DFT results

amorphous multicomponent oxide with In, Ga and Zn cations in a mole ratio of 1:1:2, O atom (neighbours Ga at 1.82 Å (which has 4 O), Zn at 1.90 Å (5 O), Zn at 2.03 Å (4 O), Zn at 2.22 Å (5 O)), quenched structure 4, no defects, broadening of 1 eV, energy axis shifted so the ZnO peak matches experiment by LAK with a full core hole on r2SCAN geometries (remark: such values missed their lab check; a learned potential made the glass) → E_onset (O K-edge, σ = 0.25 Mb) 532.27 eV, spectral centroid Ec of the oxygen K-edge absorption in the range 528 to 548 eV 538.89 eV, O K-edge NEXAFS peak position (1st of 3) 534.9 eV, O K-edge NEXAFS peak energy (2nd peak out of 3) 538.3 eV, energy of the 3rd of 3 peaks in the O K-edge XAS spectrum 543.8 eV
amorphous In-Ga-Zn oxide (In:Ga:Zn = 10:1:1), O atom (neighbours In at 2.04 Å (which has 5 O), In at 2.14 Å (5 O), In at 2.17 Å (6 O)), defect-free, quenched sample 4, 1 eV broadening, energy scale calibrated to ZnO's measured peak by r2SCAN with half a core hole (remark: such values missed their lab check; a learned potential made the glass) → E_onset (O K-edge, σ = 0.25 Mb) 530.73 eV, spectral centroid Ec of the oxygen K-edge absorption in the range 528 to 548 eV 538.44 eV, O K-edge NEXAFS peak position (1st of 3) 532.6 eV, O K-edge NEXAFS peak energy (2nd peak out of 3) 540.5 eV, energy of the 3rd of 3 peaks in the O K-edge XAS spectrum 546.8 eV
amorphous In-Ga-Zn oxide (In:Ga:Zn = 5:1:3), O atom (of a hydroxyl; neighbours Zn at 2.25 Å (which has 5 O), In at 2.33 Å (6 O), In at 2.48 Å (5 O); H at 0.969 Å; 0.97 Å from the defect) at interstitial H (charge +1; as a hydroxyl; nearest metals Zn at 2.6 Å, In at 2.8 Å, Zn at 2.8 Å, In at 2.9 Å and Ga at 3.0 Å), 1 eV broadening, energy scale calibrated to ZnO's measured peak by LAK with a full core hole on r2SCAN geometries (remark: such values missed their lab check; a learned potential made the glass; includes a lasting rearrangement of the glass) → E_onset (O K-edge, σ = 0.25 Mb) 532.74 eV, spectral centroid Ec of the oxygen K-edge absorption in the range 528 to 548 eV 538.91 eV, O K-edge NEXAFS peak position (1st of 3) 534.7 eV, O K-edge NEXAFS peak energy (2nd peak out of 3) 538.3 eV, energy of the 3rd of 3 peaks in the O K-edge XAS spectrum 544.4 eV
amorphous InGaZnO₄ (a-InGaZnO₄), mean spectrum of 8 random O atoms, quenched structure 3, no defects, broadening of 1 eV, energy axis shifted so the ZnO peak matches experiment by r2SCAN with half a core hole (remark: such values missed their lab check; a learned potential made the glass) → E_onset (O K-edge, σ = 0.25 Mb) 531.99 eV, spectral centroid Ec of the oxygen K-edge absorption in the range 528 to 548 eV 538.87 eV, O K-edge NEXAFS peak position (1st of 2) 534.8 eV, O K-edge NEXAFS peak energy (2nd peak out of 2) 538.0 eV
amorphous multicomponent oxide with In, Ga and Zn cations in a mole ratio of 3:1:1, O atom (neighbours In at 2.08 Å (which has 5 O), In at 2.11 Å (6 O), In at 2.16 Å (5 O)), quenched structure 3, no defects, broadening of 1 eV, energy axis shifted so the ZnO peak matches experiment by r2SCAN with half a core hole (remark: such values missed their lab check; a learned potential made the glass) → E_onset (O K-edge, σ = 0.25 Mb) 531.25 eV, spectral centroid Ec of the oxygen K-edge absorption in the range 528 to 548 eV 538.17 eV, O K-edge NEXAFS peak position (1st of 3) 533.1 eV, O K-edge NEXAFS peak energy (2nd peak out of 3) 536.9 eV, energy of the 3rd of 3 peaks in the O K-edge XAS spectrum 543.7 eV
amorphous In-Ga-Zn oxide (In:Ga:Zn = 4:2:3), O atom (of a hydroxyl; neighbours Zn at 2.02 Å (which has 4 O), Zn at 2.05 Å (4 O), In at 2.30 Å (6 O); H at 0.993 Å; 0.99 Å from the defect) at interstitial H (charge +1; as a hydroxyl; nearest metals Zn at 2.3 Å, Zn at 2.4 Å, In at 2.7 Å, In at 2.8 Å and Ga at 2.9 Å), 1 eV broadening, energy scale calibrated to ZnO's measured peak by r2SCAN with half a core hole (remark: such values missed their lab check; a learned potential made the glass; the structure isn't a minimum in HSE06; includes a lasting rearrangement of the glass) → E_onset (O K-edge, σ = 0.25 Mb) 533.61 eV, spectral centroid Ec of the oxygen K-edge absorption in the range 528 to 548 eV 540.07 eV, O K-edge NEXAFS peak position (1st of 3) 536.7 eV, O K-edge NEXAFS peak energy (2nd peak out of 3) 538.8 eV, energy of the 3rd of 3 peaks in the O K-edge XAS spectrum 541.2 eV
amorphous multicomponent oxide with In, Ga and Zn cations in a mole ratio of 2:1:1, O atom (neighbours In at 2.07 Å (which has 5 O), In at 2.12 Å (6 O), In at 2.15 Å (6 O)), quenched structure 1, no defects, broadening of 1 eV, energy axis shifted so the ZnO peak matches experiment by LAK with a full core hole on r2SCAN geometries (remark: such values missed their lab check; a learned potential made the glass) → E_onset (O K-edge, σ = 0.25 Mb) 530.77 eV, spectral centroid Ec of the oxygen K-edge absorption in the range 528 to 548 eV 538.29 eV, O K-edge NEXAFS peak position (1st of 5) 532.9 eV, O K-edge NEXAFS peak energy (2nd peak out of 5) 535.1 eV, energy of the 3rd of 5 peaks in the O K-edge XAS spectrum 539.6 eV, 4th peak energy in O K-XANES (of 5 peaks) 542.0 eV
amorphous multicomponent oxide with In, Ga and Zn cations in a mole ratio of 1:1:4, O atom (of a hydroxyl; neighbours Ga at 1.88 Å (which has 4 O), Zn at 2.05 Å (5 O), Zn at 2.24 Å (5 O); H at 1.010 Å; 1.01 Å from the defect) at interstitial H (charge +1; as a hydroxyl; nearest metals Zn at 2.3 Å, Ga at 2.4 Å, Ga at 2.7 Å, Zn at 2.8 Å and Zn at 3.2 Å), broadening = 1 eV, energy calibrated to expt. ZnO peak by r2SCAN with half a core hole (remark: such values missed their lab check; a learned potential made the glass; includes a lasting rearrangement of the glass) → E_onset (O K-edge, σ = 0.25 Mb) 534.04 eV, spectral centroid Ec of the oxygen K-edge absorption in the range 528 to 548 eV 540.49 eV, O K-edge NEXAFS peak position (1st of 2) 538.1 eV, O K-edge NEXAFS peak energy (2nd peak out of 2) 541.0 eV
amorphous In₂O₃ (a-In₂O₃), O atom (neighbours In at 2.05 Å (which has 4 O), In at 2.07 Å (5 O), In at 2.08 Å (5 O)), quenched structure 2, no defects, broadening of 1 eV, energy axis shifted so the ZnO peak matches experiment by r2SCAN with half a core hole (remark: such values missed their lab check; a learned potential made the glass) → E_onset (O K-edge, σ = 0.25 Mb) 531.26 eV, spectral centroid Ec of the oxygen K-edge absorption in the range 528 to 548 eV 538.44 eV, O K-edge NEXAFS peak position (1st of 2) 534.1 eV, O K-edge NEXAFS peak energy (2nd peak out of 2) 539.2 eV
amorphous In-Ga-Zn oxide (In:Ga:Zn = 4:1:1), O atom (neighbours Ga at 1.81 Å (which has 4 O), In at 2.18 Å (6 O), In at 2.20 Å (5 O); 2.52 Å from the defect) at an O vacancy (charge +2; the missing O was bonded to 3 In and 1 Ga; nearest metals In at 2.2 Å, Ga at 2.2 Å, In at 2.4 Å, In at 2.7 Å and Zn at 3.0 Å), 1 eV broadening, energy scale calibrated to ZnO's measured peak by LAK with a full core hole on r2SCAN geometries (remark: such values missed their lab check; a learned potential made the glass; includes a lasting rearrangement of the glass) → E_onset (O K-edge, σ = 0.25 Mb) 531.35 eV, spectral centroid Ec of the oxygen K-edge absorption in the range 528 to 548 eV 538.17 eV, O K-edge NEXAFS peak position (1st of 3) 533.1 eV, O K-edge NEXAFS peak energy (2nd peak out of 3) 538.9 eV, energy of the 3rd of 3 peaks in the O K-edge XAS spectrum 546.2 eV
amorphous In-Ga oxide (In:Ga = 1:1), O atom (neighbours Ga at 1.83 Å (which has 5 O), In at 2.09 Å (6 O), In at 2.24 Å (6 O)), defect-free, quenched sample 4, 1 eV broadening, energy scale calibrated to ZnO's measured peak by LAK with a full core hole on r2SCAN geometries (remark: such values missed their lab check; a learned potential made the glass) → E_onset (O K-edge, σ = 0.25 Mb) 531.76 eV, spectral centroid Ec of the oxygen K-edge absorption in the range 528 to 548 eV 538.44 eV, O K-edge NEXAFS peak position (1st of 3) 534.3 eV, O K-edge NEXAFS peak energy (2nd peak out of 3) 537.2 eV, energy of the 3rd of 3 peaks in the O K-edge XAS spectrum 545.8 eV
amorphous indium zinc oxide with an atomic In:Zn ratio of 1:1, O atom (neighbours In at 2.09 Å (which has 5 O), In at 2.19 Å (6 O), In at 2.28 Å (6 O), In at 2.34 Å (5 O); 2.37 Å from the defect) at an O vacancy (charge +2; the missing O was bonded to 3 In and 1 Zn; nearest metals Zn at 2.1 Å, In at 2.2 Å, In at 2.5 Å, In at 2.7 Å and Zn at 3.4 Å), broadening = 1 eV, energy calibrated to expt. ZnO peak by LAK with a full core hole on r2SCAN geometries (remark: such values missed their lab check; a learned potential made the glass) → E_onset (O K-edge, σ = 0.25 Mb) 531.14 eV, spectral centroid Ec of the oxygen K-edge absorption in the range 528 to 548 eV 538.15 eV, O K-edge NEXAFS peak position (1st of 4) 533.5 eV, O K-edge NEXAFS peak energy (2nd peak out of 4) 537.8 eV, energy of the 3rd of 4 peaks in the O K-edge XAS spectrum 539.2 eV, 4th peak energy in O K-XANES (of 4 peaks) 544.9 eV
amorphous multicomponent oxide with In, Ga and Zn cations in a mole ratio of 1:3:2, O atom (neighbours Ga at 1.79 Å (which has 4 O), Zn at 1.93 Å (5 O), Zn at 1.94 Å (4 O)), quenched structure 2, no defects, broadening of 1 eV, energy axis shifted so the ZnO peak matches experiment by r2SCAN with a full core hole (remark: such values missed their lab check; a learned potential made the glass) → E_onset (O K-edge, σ = 0.25 Mb) 532.06 eV, spectral centroid Ec of the oxygen K-edge absorption in the range 528 to 548 eV 538.62 eV, O K-edge NEXAFS peak position (1st of 4) 535.1 eV, O K-edge NEXAFS peak energy (2nd peak out of 4) 536.6 eV, energy of the 3rd of 4 peaks in the O K-edge XAS spectrum 538.1 eV, 4th peak energy in O K-XANES (of 4 peaks) 540.9 eV
amorphous In-Ga-Zn oxide (In:Ga:Zn = 3:1:2), O atom (neighbours Ga at 1.79 Å (which has 4 O), Zn at 1.94 Å (4 O), Zn at 2.05 Å (4 O)), defect-free, quenched sample 4, 1 eV broadening, energy scale calibrated to ZnO's measured peak by r2SCAN with half a core hole (remark: such values missed their lab check; a learned potential made the glass) → E_onset (O K-edge, σ = 0.25 Mb) 532.21 eV, spectral centroid Ec of the oxygen K-edge absorption in the range 528 to 548 eV 538.94 eV, O K-edge NEXAFS peak position (1st of 2) 536.4 eV, O K-edge NEXAFS peak energy (2nd peak out of 2) 544.1 eV
amorphous indium zinc oxide with an atomic In:Zn ratio of 1:3, O atom (neighbours Zn at 1.93 Å (which has 4 O), Zn at 1.94 Å (4 O), Zn at 2.05 Å (4 O), In at 2.26 Å (5 O)), quenched structure 1, no defects, broadening of 1 eV, energy axis shifted so the ZnO peak matches experiment by r2SCAN with half a core hole (remark: such values missed their lab check; a learned potential made the glass) → E_onset (O K-edge, σ = 0.25 Mb) 531.64 eV, spectral centroid Ec of the oxygen K-edge absorption in the range 528 to 548 eV 539.03 eV, O K-edge NEXAFS peak position (1st of 3) 535.7 eV, O K-edge NEXAFS peak energy (2nd peak out of 3) 537.3 eV, energy of the 3rd of 3 peaks in the O K-edge XAS spectrum 545.9 eV
amorphous In-Ga-Zn oxide (In:Ga:Zn = 2:1:2), O atom (neighbours Ga at 1.85 Å (which has 4 O), Ga at 1.87 Å (4 O), Zn at 2.09 Å (3 O); 3.16 Å from the defect) at an O vacancy (charge 0; the missing O was bonded to 1 In, 1 Ga and 2 Zn; nearest metals Zn at 1.6 Å, Ga at 1.8 Å, Zn at 1.8 Å, In at 2.9 Å and Zn at 3.4 Å), 1 eV broadening, energy scale calibrated to ZnO's measured peak by r2SCAN with a full core hole (remark: such values missed their lab check; a learned potential made the glass) → E_onset (O K-edge, σ = 0.25 Mb) 532.45 eV, spectral centroid Ec of the oxygen K-edge absorption in the range 528 to 548 eV 538.43 eV, O K-edge NEXAFS peak position (1st of 4) 534.1 eV, O K-edge NEXAFS peak energy (2nd peak out of 4) 536.6 eV, energy of the 3rd of 4 peaks in the O K-edge XAS spectrum 538.5 eV, 4th peak energy in O K-XANES (of 4 peaks) 543.8 eV